DFT results

| formula | space group | system | method | remark | result |
|---|---|---|---|---|---|
| rhombohedral TiAl2SrO6 | No. 155 | - | rev-vdW-DF2+U | - | hole effective mass (harmonic mean over directions) 1.439 m₀ |
| Hf2SnGeO8 | Cmmm | +1% biaxial strain in the (001) plane, other dimensions held | SCAN | - | hole effective mass (harmonic mean over directions) 1.794 m₀ |
| cubic ordered Cs0.5Li0.5TaO3 | No. 225 | - | DFT (PBEsol) | doubtful | hole effective mass (harmonic mean over directions) 1.487 m₀ |
| ZrSSe | - | 2D sheet | WC | - | hole effective mass (harmonic mean over directions) 0.193 m₀ |
| orthorhombic ordered K0.5Na0.5Ta0.5Nb0.5O3 | No. 47 | biaxially strained by -1.6% in the (100) plane | DFT (PBEsol) | doubtful | hole effective mass (harmonic mean over directions) 1.507 m₀ |
| rutile GeO2 | P42/mnm | +2% biaxial strain in the (100) plane, other dimensions held | DFT (PBEsol) | - | hole effective mass (harmonic mean over directions) 1.401 m₀; strain energy per atom 12.86 meV per atom; average in-plane stress (tensile positive) 10.62 GPa |
| rhombohedral SnCdO3 | - | biaxially strained by -1% in the (0001) plane | PBEsol+D3 | - | hole effective mass (harmonic mean over directions) 2.094 m₀; strain energy per atom 2.390 meV per atom; average in-plane stress (tensile positive) -2.941 GPa |
| tetragonal ZrBaO2Cl2 | No. 99 | at p = 16 GPa | GLLB-SC | doubtful | hole effective mass (harmonic mean over directions) 1.844 m₀ |
| Sc2AlN3 | Immm | +1% biaxial strain in the (001) plane, other dimensions held | optB88-vdW | - | hole effective mass (harmonic mean over directions) 0.417 m₀ |
| tetragonal TaAlPb2O6 | No. 123 | - | DFT (PBE) | - | hole effective mass (harmonic mean over directions) 0.471 m₀ |
| orthorhombic ordered WS0.5Se1.5 | No. 31 | biaxially strained by -2.25% in the (001) plane | DFT-LDA | - | hole effective mass (harmonic mean over directions) 0.937 m₀ |
| orthorhombic ordered Zn0.5Mg0.5BrI | No. 25 | - | vdW-DF-cx | doubtful | hole effective mass (harmonic mean over directions) 1.105 m₀ |
| tetragonal Li2SiWO6 | No. 83 | - | AM05 | doubtful | hole effective mass (harmonic mean over directions) 2.305 m₀ |
| rutile MgF2 | P42/mnm | - | DFT (PBE) | - | hole effective mass (harmonic mean over directions) 3.106 m₀ |
| delafossite CuScO2 | No. 166 | at p = 1.5 GPa | DFT (r2SCAN) | doubtful | hole effective mass (harmonic mean over directions) 0.978 m₀ |
| cubic SnHfCa2O6 | No. 225 | - | DFT (PBE) | - | hole effective mass (harmonic mean over directions) 1.265 m₀ |
| rhombohedral YScO3 | No. 161 | under uniaxial strain of -1.5% in the [0001] direction | DFT (r2SCAN) | - | hole effective mass (harmonic mean over directions) 1.522 m₀; strain energy per atom 1.543 meV per atom; uniaxial tensile stress (negative in compression) -2.284 GPa |
| tetragonal ZrHf2SiO8 | No. 119 | biaxially strained by -0.75% in the (001) plane | DFT (r2SCAN) | - | hole effective mass (harmonic mean over directions) 2.636 m₀; strain energy per atom 1.842 meV per atom; average in-plane stress (tensile positive) -2.922 GPa |
| trigonal Zn3Cd2MgSe6 | No. 157 | under uniaxial strain of +1.2% in the [1-100] direction | DFT (PBEsol) | - | hole effective mass (harmonic mean over directions) 0.282 m₀ |
| rhombohedral ordered CdS0.6Se0.4 | No. 160 | - | DFT-LDA | - | hole effective mass (harmonic mean over directions) 0.191 m₀ |
| monoclinic ScGaLi2O4 | No. 12 | - | DFT-LDA | doubtful | hole effective mass (harmonic mean over directions) 1.706 m₀ |
| rhombohedral ZrIn2CaO6 | No. 155 | at the lattice parameters of PbIn2ZrO6 | mBJ | - | hole effective mass (harmonic mean over directions) 1.892 m₀ |
| monoclinic Br2Cl3F3 | No. 8 | under uniaxial strain of -3.6% in the [010] direction | DFT-LDA | doubtful: it relaxed to a cell whose proportions differ from the given one's by over 8% | hole effective mass (harmonic mean over directions) 2.483 m₀; strain energy per atom 2.232 meV per atom; uniaxial tensile stress (negative in compression) -1.077 GPa |
| rhombohedral ordered In0.5Al0.5Sb | No. 160 | - | DFT (PBE) | doubtful: the gap is so narrow that the bands may be inverted | hole effective mass (harmonic mean over directions) 0.052 m₀ |